First-principles data

trigonal Zn3Be3SeTe5 in No. 156; DFT (r2SCAN); electron band mass: 0.22 mₑ